First-principles data

Calculations on one Br atom on free-standing graphene with a four-atom hole (one C and its three neighbours) whose 6 rim atoms each carry one H with transition-state theory on RPBE-D3(0) on r²SCAN+rVV10 geometries (remark: not checked against measurements; the atom probably desorbs more easily than it passes; rough, by a factor of ten or more; no tunnelling) yield a base-10 logarithm of the through-sheet barrier-crossing rate in s⁻¹ (from the landing position, 25 °C) of -24.7 and a base-10 logarithm of the through-sheet barrier-crossing rate in s⁻¹ (from the landing position, 400 °C) of -4.7.